Calculations on ZrGa2Si in P4/mmm with HSE06 hybrid DFT yield a ΔEf of -0.37 eV per atom.

With HSE06 hybrid DFT, we obtain for 2H-silver aluminium oxide (remark: doubtful: it includes the strain energy of another functional's geometry) a ΔEf of -2.07 eV per atom.

With PET-MAD-S 1.6 (machine-learned potential), we obtain for Sr4SSe3 in Pmmm a ΔEf of -2.42 eV per atom.

Calculations on Rb5KO2Te in P4/mmm with HSE06 hybrid DFT yield a ΔEf of -0.94 eV per atom.

With HSE06 hybrid DFT, we obtain for Pd3Ni3GeSi2 in P-6 (remark: doubtful: it includes the strain energy of another functional's geometry) a ΔEf of -0.69 eV per atom.

With optB88-vdW, we obtain for B4P2AsSb in R3m (remark: doubtful: it includes the strain energy of another functional's geometry) a ΔEf of -0.02 eV per atom.

Calculations on Ca2MgSe3 in Cc with vdW-DF-cx yield a ΔEf of -1.65 eV per atom.

Calculations on GaAl3As2PSb in Cm with DFT (PBEsol) yield a ΔEf of -0.33 eV per atom.

With DFT-LDA, we obtain for CaYAu2Ga4 in Amm2 (remark: doubtful: it includes the strain energy of another functional's geometry) a ΔEf of -0.71 eV per atom.

With HSE06 hybrid DFT, we obtain for SrGaTaS5 in C2/c (remark: doubtful: it includes the strain energy of another functional's geometry) a ΔEf of -1.23 eV per atom.

Calculations on TaMo2CN2 in Cm with DFT-LDA (remark: doubtful: it includes the strain energy of another functional's geometry) yield a ΔEf of -0.84 eV per atom.

Calculations on SrMgAu2Sn2 in P-3m1 with HSE06 hybrid DFT yield a ΔEf of -0.54 eV per atom.